First-principles data

Task: estimate the DFT-LDA result for Mg2Pd3Au3 in Pmm2 (1 + 1 superlattice).
Answer: DOS within ~0.4 eV of EF 0.353 states/eV per atom

Task: estimate the DFT-LDA result for tetragonal GeLa2Lu2OSi in I4mm ((1,1) superlattice).
Answer: DOS within ~0.4 eV of EF 0.751 states/eV per atom